Computed values

MgBe6N4 (space group P-3m1) was studied in r²SCAN, where its crystal density equals 2.68 g/cm3, its energy relative to the most stable decomposition products equals 256 meV/atom and its cohesive energy equals 4.82 eV atom⁻¹.
Within r²SCAN, MgTi₂B₆ (space group No. 191) is found to have a crystal density of 3.84 g/cm3, a cohesive energy of 6.15 eV atom⁻¹ and an electronic density of states at the Fermi level N(EF) of 0.089 per eV per atom.
caesium silver bismuth bromide double perovskite was studied in r2SCAN+rVV10, where its crystal density equals 4.97 g/cm3, its energy relative to the most stable decomposition products equals -5 meV/atom and its cohesive energy equals 2.92 eV atom⁻¹.
Within r2SCAN+rVV10, Ni₄Ir₂Pt₄Cu₁₈Ga₄C (space group No. 10) (no spin) is found to have a crystal density of 11.76 g/cm3, a cohesive energy of 4.76 eV atom⁻¹ and an electronic density of states at the Fermi level N(EF) of 0.29 per eV per atom.
Within r²SCAN, LaCo₄Ga (space group No. 65) is found to have a crystal density of 7.96 g/cm3, an energy relative to the most stable decomposition products of 86 meV/atom, a cohesive energy of 4.42 eV atom⁻¹ and an electronic density of states at the Fermi level N(EF) of 0.50 per eV per atom.
BePtBr₆ (space group No. 72) was studied in r²SCAN, where its crystal density equals 4.28 g/cm3, its energy relative to the most stable decomposition products equals 38 meV/atom and its cohesive energy equals 2.79 eV atom⁻¹.
Be2Si2SbAs3 (space group C2) was studied in r²SCAN, where its crystal density equals 4.31 g/cm3, its energy relative to the most stable decomposition products equals 34 meV/atom and its cohesive energy equals 3.69 eV atom⁻¹.
Within r²SCAN, Co2Ni3Zn2Ga2Ge2 (space group Immm) is found to have a crystal density of 8.43 g/cm3, a cohesive energy of 3.81 eV atom⁻¹ and an electronic density of states at the Fermi level N(EF) of 0.269 per eV per atom.
CuNbS₃ (space group No. 62) was studied in r²SCAN, where its crystal density equals 4.20 g/cm3, its energy relative to the most stable decomposition products equals -17 meV/atom and its cohesive energy equals 4.73 eV atom⁻¹.
Within r2SCAN+rVV10, RaLa₂₄As₂₃ (space group No. 97) is found to have a crystal density of 6.85 g/cm3, an energy relative to the most stable decomposition products of 298 meV/atom, a cohesive energy of 5.08 eV atom⁻¹ and an electronic density of states at the Fermi level N(EF) of 0.35 per eV per atom.
Within r2SCAN+rVV10, Ba2HgSe2 (space group P4/nmm) is found to have a crystal density of 6.22 g/cm3, an energy relative to the most stable decomposition products of 73 meV/atom and a cohesive energy of 3.96 eV atom⁻¹.
Zr₃Pb₂C₂ (space group No. 166) was studied in r²SCAN, where its crystal density equals 8.86 g/cm3, its cohesive energy equals 6.10 eV atom⁻¹ and its electronic density of states at the Fermi level N(EF) equals 0.301 per eV per atom.
Within rev-vdW-DF2, bismuth selenide iodide (space group No. 150) is found to have a crystal density of 6.32 g/cm3 and an energy relative to the most stable decomposition products of 20 meV/atom. Experimentally, BiSeI (Pnma) has a density of 7.16 g/cm³ (298 K, X-ray).
Within r2SCAN+U+rVV10, Co₂TeO₆ (space group No. 162) is found to have a crystal density of 5.81 g/cm3 and an energy relative to the most stable decomposition products of 88 meV/atom.
Ti6Sn4W3MoO32 (space group P1) was studied in r2SCAN+rVV10, where its crystal density equals 6.16 g/cm3 and its energy relative to the most stable decomposition products equals 25 meV/atom.
Within r²SCAN, NiBe₃ (space group No. 139) is found to have a crystal density of 4.26 g/cm3, an energy relative to the most stable decomposition products of 12 meV/atom, a cohesive energy of 4.30 eV atom⁻¹ and an electronic density of states at the Fermi level N(EF) of 0.23 per eV per atom.